Calculated properties

PF4Br in P4/nmm
functional: PET-MAD-S 1.6 (machine-learned potential)
shear modulus (VRH average): 7.14 GPa
Hill-averaged Young's modulus: 18.22 GPa
single-crystal elastic constant C11: 23.62 GPa
single-crystal elastic constant C12: 19.16 GPa
single-crystal elastic constant C13: 0.99 GPa
single-crystal elastic constant C33: 33.10 GPa

ZrSiC2 in Cm
functional: SevenNet-0 (machine-learned potential)
shear modulus (VRH average): 51.84 GPa
Hill-averaged Young's modulus: 141.3 GPa
ν_VRH: 0.363
longitudinal sound speed in the polycrystalline material: 7.340 km/s
transverse elastic wave velocity in the polycrystal: 3.403 km/s
θ_D from the mean sound velocity: 481.7 K

zincblende cadmium(II) selenide, at the lattice parameters of HgSe
functional: Stillinger-Weber (force field)
shear modulus (VRH average): 30.66 GPa
Hill-averaged Young's modulus: 76.62 GPa
single-crystal elastic constant C11: 84.27 GPa
single-crystal elastic constant C12: 34.29 GPa
single-crystal elastic constant C44: 35.15 GPa
ν_VRH: 0.249
measured: CdSe (F-43m): Young's modulus 53 GPa (film, on GaSb (211)B substrate, nanoindentation); unstrained CdSe (P63mc): shear modulus 15.3 GPa, Poisson's ratio 0.37

ordered Mo0.5W0.5CrN in P4mm
functional: PET-OMat-S (machine-learned potential)
shear modulus (VRH average): 135.0 GPa
Hill-averaged Young's modulus: 353.4 GPa
single-crystal elastic constant C11: 471.8 GPa
single-crystal elastic constant C12: 353.0 GPa
single-crystal elastic constant C13: 153.0 GPa
single-crystal elastic constant C33: 533.1 GPa

ordered CdSe0.5Te0.5 in P-4m2
functional: PBE
shear modulus (VRH average): 14.04 GPa
Hill-averaged Young's modulus: 37.71 GPa
total energy with respect to the P3m1 structure: -5.37 meV atom⁻¹

ordered Sc0.75In0.25N in Pm-3m
functional: r2SCAN
shear modulus (VRH average): 144.4 GPa
Hill-averaged Young's modulus: 351.1 GPa
single-crystal elastic constant C11: 369.3 GPa
single-crystal elastic constant C12: 123.8 GPa
single-crystal elastic constant C44: 161.0 GPa

tin(II) oxide in Pmn21
functional: rev-vdW-DF2
shear modulus (VRH average): 13.22 GPa
Hill-averaged Young's modulus: 32.33 GPa
total energy with respect to the P4/nmm structure: 79.28 meV atom⁻¹
ν_VRH: 0.223

Bi2Ga2Al2S9 in Pbam
functional: MACE-MPA-0 (machine-learned potential)
shear modulus (VRH average): 21.83 GPa
Hill-averaged Young's modulus: 52.89 GPa
ν_VRH: 0.211
longitudinal sound speed in the polycrystalline material: 3.760 km/s
transverse elastic wave velocity in the polycrystal: 2.275 km/s
θ_D from the mean sound velocity: 260.9 K